First-principles data

compound & space group & case & functional & remark & result \\
\hline
amorphous InGaZnO4 of low density (4.75 g/cm³) & - & Ga atom (bonded to 4 O; 3.12 Å from the defect) at an O vacancy holding one H (charge -1; as H on metal; the missing O was bonded to 2 In and 1 Ga; nearest metals Ga at 1.9 Å, In at 2.0 Å, In at 2.2 Å, Zn at 3.3 Å and Zn at 3.4 Å) & DFT (r2SCAN) & such values missed their lab check; a learned potential made the glass; the structure isn't a minimum in HSE06; metals trap two of the electrons, and in HSE06 such forms are almost never as stable as charge +1 & quadrupole coupling C_Q of ⁷¹Ga -12.6 MHz; field-gradient asymmetry η 0.60 \\
single substitutional Zr impurity in the surface plane of Ru(0001) & - & - & r²SCAN+rVV10 on rescaled rev-vdW-DF2 geometries & the same calculation in rev-vdW-DF2 missed its lab check on pure metals & substitution energy (Zr taken from solid Zr, Ru returned to solid Ru) -1.71 eV; segregation energy (from the like site 4.2 Å deep, negative if this site is favored) -1.45 eV \\
the gas-phase silylation ZrF4 + Si2H6 → Zr(SiH3)F3 + SiH3F & - & - & CCSD(T)//ωB97X-D3(BJ) & not checked against measurements & reaction enthalpy at 298 K 96.2 kJ/mol \\
clean Mo(110) & - & MoCl5 adsorbed on a full inhibitor layer of butanethiol (bound by BuSH → C4H9S* + ½ H2; 5.9 per nm²), 1.54 nm² periodic slab model & r²SCAN+rVV10 & it binds more strongly between the inhibitors; the adsorbed precursor is ionized, so this holds only at about one per cell & shortest distance from the molecule's Mo to an inhibitor's H 2.75 Å; height of the precursor's Mo above the undisturbed layer's top heavy atom 2.9 Å; net Bader charge of the adsorbed molecule -0.74 e \\
Si(100)-(2×1), with one NH2 and one H on each dimer, and every NH2 on the same side of the row & - & band of the bend of NH bonded to Hf and Si (the higher in wavenumber of 2 such; one mode per cell) at the reacting site after the step N-H* + HfCl4 → N-HfCl3* + HCl, 1.2 nm² cell & rev-vdW-DF2 & the product may have lower forms & harmonic wavenumber 968 cm-1 \\
beta-silicon nitride & P6₃/m & Cᵢ center, charge state 0, S = 1, approximately Cs symmetry & r²SCAN on HSE06 geometries & - & net spin on all the C atoms 0.11 electrons; net spin on all the N atoms 1.69 electrons; net spin on all the Si atoms 0.20 electrons \\
wurtzite Al₀.₈₃Sc₀.₁₇N with 50% Ga on the cation sublattice & - & cell and ions relaxed to zero stress, single Ga₂₄Al₁₆Sc₈N₄₈ SQS cell & DFT (LDA) & the same calculation in r2SCAN+rVV10 missed its lab check & optical permittivity perpendicular to c 5.50; optical permittivity along c 5.68 \\
Pd₃NaO₄ & Pm3̄n & after r2SCAN structural relaxation & LAK & - & ballistic conductance per area (across the (001) plane) 0.309 ×10¹⁵ S/m²; ballistic conductance per area (across the (110) plane) 0.344 ×10¹⁵ S/m²; ballistic conductance per area (across the (111) plane) 0.366 ×10¹⁵ S/m² \\
the third intermediate in the aqueous cleavage of the Si-N bond of Si(NHSiH3)2F-NHSiH3 (a cluster model of silicon nitride) by water (helped by NH4⁺) & - & 3 further explicit waters, etchant at 1 mol/L, associative path; at this point: adduct & ωB97M-V/SMD//B3LYP-D4 & - & Si-N Wiberg bond order (bond to the leaving group) 0.81; intrinsic atomic orbital charge on the central Si 1.79 e; intrinsic atomic orbital charge on the leaving N -1.17 e; Si-O Wiberg bond order (new bond) 0.45 \\
W & Im-3m & Cu on W's site at the top of the slip by 1/2[1-11] on (110) & DFT (r2SCAN) & - & Bader charge of Cu (on the site nearest the fault plane) -0.31 e; distance from Cu to its nearest atom (on the site nearest the fault plane) 2.692 Å; Bader charge of Cu (far from the fault) -0.23 e; distance from Cu to its nearest atom (far from the fault) 2.746 Å; relaxation volume (far from the fault) -3.0 Å³ \\
amorphous In-Ga-Zn oxide (In:Ga:Zn = 2:1:1) & - & O atom (bonded to 2 In, 1 Ga and 1 Zn; 3.29 Å from the defect) at interstitial H (charge +1; as a hydroxyl; nearest metals In at 2.6 Å, Ga at 2.6 Å, In at 2.7 Å, Ga at 2.8 Å and In at 2.8 Å) & HSE06 on r²SCAN geometries & such values missed their lab check; a learned potential made the glass & quadrupole coupling C_Q of ¹⁷O 2.73 MHz \\
SiO₂/Si(001) under 1.5% biaxial compressive strain & - & Si atom (bonded to 3 O at 1.63 to 1.64 Å and 1 Si at 2.43 Å; 1.4 Å into the amorphous SiO2 from the interface) in a stack & hybrid DFT (HSE06) & one small model of the interface & intrinsic-atomic-orbital (IAO) charge of Si (ground state) 1.50 e \\
(101) surface of α-cristobalite SiO₂ with 4.9 Q³ silanols/nm² & - & band of the antisymmetric N-C stretch of CH3 bonded to N (mixed with the rock of CH3 bonded to C; rock of CH3 bonded to N; one mode per cell) at the reacting site after the step O-H* + Mo(NtBu)2(NMe2)2 → O-Mo(NtBu)2(NMe2)* + HNMe2, slab model with a cell area of 1.6 nm² & r²SCAN+rVV10 & the product may have lower forms & mean length of the stretching bonds 1.453 Å; Cartesian force constant between the bond's two atoms (along the bond) 19.7 eV/Å²; share of the named motion in the band 28 % \\
Cu & Fm-3m & free-standing 3.1 nm thick (111) film, 15 atomic layers, with 9 F atoms/nm² adsorbed in an ordered layer on the top face, 300 K, current along [10-1], by projection on atomic spheres & DFT (r2SCAN) & - & share of the ballistic conductance (layer 6 from the top) 6.7 %; share of the ballistic conductance (layer 7 from the top) 6.7 %; share of the ballistic conductance (layer 8 from the top) 6.7 %; share of the ballistic conductance (layer 9 from the top) 6.7 %; share of the ballistic conductance (layer 10 from the top) 6.7 %; share of the ballistic conductance (layer 11 from the top) 6.7 % \\
a free-standing (011) film of 8 cation layers cut from polar orthorhombic (Pca21) ZrO2 & - & polar axis c, with 2 × (F⁻ added on the positive face and O replaced by F on the negative face) per 38 Å² cell & r²SCAN+rVV10 & not checked against measurements; it may have no barrier to the lower form; only metastable & mean cation Bader charge in cation layer 7 (counted from the polarization's positive face) 2.69 e; mean cation Bader charge in cation layer 8 (counted from the polarization's positive face) 2.62 e \\
amorphous HfO2 with 6.7 OH per nm² & - & HfI4 adsorbed on a full inhibitor layer of trimethoxy(propyl)silane (bound by Si(nPr)(OMe)3 + H* → SiC5H13O2* + CH4O; 2.5 per nm²), 1.19 nm² cell & r²SCAN+rVV10 & one patch of a glass that a learned potential made & shortest distance from the molecule's I to an inhibitor's H 3.15 Å; height of the precursor's Hf above the undisturbed layer's top heavy atom 1.8 Å; net Bader charge of the adsorbed molecule 0.04 e \\
gas-phase dissociative electron attachment e⁻ + SrCp → Sr + Cp⁻ & - & - & ωB97M-V//ωB97X-D3(BJ) & not checked against measurements & thermochemical threshold energy at 0 K 1.08 eV \\
sulfur–argon neutral-atom pair in isolation & - & energies in the center-of-mass system, classical scattering by the repulsive branch of the lowest state identified & scalar-relativistic CCSD(T) & not checked against measurements & momentum-transfer cross section (at 100 eV) 3.36 Å²; momentum-transfer cross section (at 300 eV) 1.93 Å²; momentum-transfer cross section (at 1000 eV) 0.827 Å² \\
gas-phase electron-impact dissociative ionization FeH + e⁻ → H⁺ + Fe + 2e⁻ & - & - & CCSD(T)//ωB97X-D3(BJ) & not checked against measurements; spin-contaminated & thermochemical threshold energy at 0 K 15.38 eV \\
a free-standing (100) film of 2 cation layers cut from body-centred tetragonal (P42/mnm) AlN & - & indexed on a 5.3 × 5.3 × 3.1 Å cell, bare & r²SCAN+rVV10 & not checked against measurements; the film left that phase as it relaxed, and what it became depends on the search; the k-mesh can miss a band edge & ionisation energy (mean of both faces) 5.95 eV; electron affinity (mean of both faces) 1.47 eV; calculated band gap (counting any surface states) 4.47 eV \\
amorphous HfO2 on amorphous In3GaZn2O8 & - & O atom (bonded to 2 Hf at 2.01 to 2.04 Å and 1 Zn at 2.08 Å; 4.9 Å from the defect's centre; 1.4 Å into the amorphous HfO2 from the interface) at an O vacancy (charge 0; 4.4 Å into the amorphous HfO2 from the interface) in a stack & r²SCAN ΔSCF on HSE06 geometries & atoms' shifts narrowly missed their lab check; one small model of the interface; includes this model's interface dipole & core-level O 1s binding-energy shift (relative to the mean line inside the amorphous In3GaZn2O8 without the defect) -0.85 eV \\
gas-phase reaction Si(vinyl)F3 → SiF3 + vinyl & - & - & a collision-limit estimate on r²SCAN-D4//PBE0-D3(BJ) & not checked against measurements & log10 of an upper bound on the high-pressure rate constant in s⁻¹ (200 °C) -27.1; log10 of an upper bound on the high-pressure rate constant in s⁻¹ (300 °C) -19.0; log10 of an upper bound on the high-pressure rate constant in s⁻¹ (400 °C) -13.4 \\
Co solute at the CSL-matched Cu(111)‖Ru(0001) interface & - & area per solute 0.72 nm², surface cell ratio 13:12, relative rotation 16.1°, residual Ru strain -2.7% / -2.7% & DFT (PBEsol) & the same calculation in r2SCAN missed its lab check; an idealized interface, with no sites tried inside the Ru; the conductor would break within itself first & Rice-Wang change in the work of separation per solute atom (negative if embrittling) (solute on the Cu fracture surface) 0.28 eV \\
the reaction Ti(CH3)Cl3* → TiCl3* + CH3* on Si-terminated C54-TiSi2(111) & - & - & optB88-vdW//rev-vdW-DF2 & this method puts whole depositions too far uphill & reaction energy (each species adsorbed separately) -0.28 eV \\
adsorbate-free Sc₂O₃(111) (bixbyite) & - & reaction Sc* + 3 Hacac(g) → Sc vacancy holding 3 H + Sc(acac)3(g) at a top Sc atom (originally bonded to 5 O), in-plane supercell area: 1.67 nm2 & rev-vdW-DF2//r²SCAN+rVV10 & r2SCAN+rVV10 missed its lab check on which materials etch; the last uptake includes an O atom's return to its site & overall reaction energy per atom removed -1.27 eV \\
bare TiN(100) & - & reaction [C5H7O2]* + Ru(C6H6)(chd) → [C5H7O2]Ru(C6H6)* + chd (Ru(C6H6)(chd) = (benzene)(1,3-cyclohexadiene)ruthenium) at a full inhibitor layer of acetylacetone (enol) (bound by Hacac → C5H7O2* + ½ H2; 3.4 per nm²), 1.78 nm² cell, gas at 10 Pa & transition-state theory on rev-vdW-DF2//r²SCAN+rVV10 & not checked against measurements; from a constrained structure, not a true saddle; its electronic state is in doubt; the final products' energy is unknown; with estimated vibrations & log10 of the net rate per site in s⁻¹, ignoring competing reactions (150 °C) -60.9; log10 of the net rate per site in s⁻¹, ignoring competing reactions (250 °C) -49.5; log10 of the net rate per site in s⁻¹, ignoring competing reactions (350 °C) -41.7 \\
one added water molecule (whole or as two hydroxyls) in amorphous In-Ga oxide (In:Ga = 1:2) & - & Fermi level at the conduction band minimum, against water vapour & HISS & a learned potential made the glass; not checked against measurements, and a related check on crystals missed; without dispersion & standard deviation over sites beside voids of the formation energy (charge 0, as two hydroxyls) 0.55 eV; standard deviation over sites beside voids of the formation energy (charge 0, as a whole molecule) 0.33 eV \\
GeH₄ adsorbed on the clean Co(0001) surface & - & coverage 1.19 per nm², reacted: split into GeH (on Co) and 3 × H (on Co), 3 Ge-H bonds opened & r²SCAN+rVV10 & - & net Bader charge on the adsorbate's original atoms -0.92 e; work function change on adsorption -0.50 eV; magnitude of the adsorbate's Hirshfeld spin moment 0.21 μB \\
P on Se's site beside a vacancy of Se across the layer in free-standing monolayer 2H-WSe2 & - & - & rev-vdW-DF2 & such values missed their lab check & transition level above valence band (+1/0) -0.05 eV; transition level below conduction band (+1/0) 1.65 eV; transition level relative to the vacuum level (+1/0) -5.37 eV; transition level above valence band (0/-1) 0.56 eV; transition level below conduction band (0/-1) 1.04 eV; transition level relative to the vacuum level (0/-1) -4.75 eV \\
4H-SiC & P63mc & N on C's site next to interstitial H, on the quasi-cubic site of C, net spin 0 μB at charge +2 and 1 μB at charge +1 & hybrid DFT (HSE06) & it has rearranged away from the named sites; one charge is never the lowest (negative U); the pair isn't bound at some charges & mass-weighted displacement ΔQ between the charge states (+2/+1) 1.69 amu^½ Å; largest displacement of an atom between the charge states (+2/+1) 1.17 Å \\
the gas-phase dissociative ionization e⁻ + FSO3H → HOSFO⁺ + O + 2 e⁻ & - & parent molecule: fluorosulfonic acid & B2GP-PLYP-D3(BJ)//ωB97X-D3(BJ) & not checked against measurements & thermochemical threshold energy at 0 K 15.44 eV \\
amorphous multicomponent oxide with In, Ga and Zn cations in a mole ratio of 10:1:1 & - & O atom (bonded to 2 Ga and 1 Zn; 3.12 Å from the defect) at an O vacancy (charge +2; the missing O was bonded to 2 In, 1 Ga and 1 Zn; nearest metals Zn at 1.9 Å, In at 2.3 Å, In at 2.5 Å, Ga at 2.5 Å and Ga at 3.6 Å) & HSE06 on r²SCAN geometries & such values missed their lab check; a learned potential made the glass & quadrupole coupling C_Q of ¹⁷O 4.69 MHz \\